Computed values

Compound, Symmetry, Case, Functional, N(E) within ~0.4 eV of EF [states/eV per atom]
AgPb, "Pm-3m, cubic", -, DFT-LDA, 0.385
molybdenum mononitride (MoN), "P63/mmc, hexagonal", "C_i^{0} center, 32-atom host supercell", DFT (PBE), 0.372